First-principles data

Fm-3m NaBr(100) on R3m InSe(0001) by r²SCAN+rVV10 with HSE06 band edges => valence band offset (NaBr relative to InSe) -1.20 eV, conduction band offset (NaBr relative to InSe) 3.01 eV
P63mc GaN(11-20) on P41212 SiO2(101), fit 2 by r²SCAN+rVV10 with HSE06 band edges => valence band offset (GaN relative to SiO2) 1.96 eV, conduction band offset (GaN relative to SiO2) -2.40 eV; vs observed: the interface of GaN with SiO2: valence band offset 2 eV (GaN's edge is the higher, MBE film, in situ XPS/UPS), conduction band offset 3.6 eV (SiO2's edge is the higher, MBE film, in situ XPS/UPS)
cubic RbF(100)/rhombohedral Ca2AsI(10-14) by r²SCAN+rVV10 with HSE06 band edges => valence band offset (RbF relative to Ca2AsI) -5.26 eV, conduction band offset (RbF relative to Ca2AsI) 0.374 eV
trigonal MgBr2(0001)/rhombohedral YOF(0001), fit 2 by r²SCAN+rVV10 with HSE06 band edges => valence band offset (MgBr2 relative to YOF) -0.335 eV, conduction band offset (MgBr2 relative to YOF) -1.53 eV